Calculated properties

At the r2SCAN ΔSCF on r2SCAN+rVV10 geometries level, a surface Hf atom (bonded to 6 O, and to Br of the adsorbate; 1.1 Å below the adsorbate-free surface's top heavy atom) beside reacted HBr (split into Br (on Hf) and H (on O)) on OH-terminated m-HfO2(001) (7.6 bridging OH nm⁻²) (adsorbed at a surface density of 0.95 × 10¹⁴ per cm²) (remark: its lab check passed, but had no case like this; its calibration, in a metal, may not carry over; other products may be lower; less sure for a transition metal in a compound) shows an EB(Hf 4f7/2) (adsorbate-free surface E_vac = 0, calibrated to one experimental line) of 21.72 eV.